Calculated properties

Compound; Space group; System; Functional; Result
yttrium platinum oxide Y8Pt8O27; P-4m2, No. 115; -; DFT (r2SCAN); calculated band gap 0.00 eV
LiZnInWN4; Pc, No. 7; -; hybrid DFT (HSE06); calculated band gap 3.45 eV
LaTeS; P4/nmm, No. 129; -; DFT (r2SCAN); energy of formation -1.87 eV/atom
Rb2WO3(TeO3); P213, No. 198; temperature: 300; Boltzmann equation in PET-MAD, on a structure that the potential relaxed and DFT didn't; "share of the lattice thermal conductivity that is tunnelling between modes at 300 K by the Boltzmann equation in a learned potential 33.30 %; share of the heat-carrying phonons' scattering that is by four-phonon collisions at 300 K by the Boltzmann equation in a learned potential 6.9 %; free path beyond which half of the heat is carried at 300 K by the Boltzmann equation in a learned potential 13.9 nm; lattice thermal conductivity along a at 300 K by the Boltzmann equation in a learned potential 1.16 W/(m K); lattice thermal conductivity along b at 300 K by the Boltzmann equation in a learned potential 1.16 W/(m K); lattice thermal conductivity along c at 300 K by the Boltzmann equation in a learned potential 1.16 W/(m K)"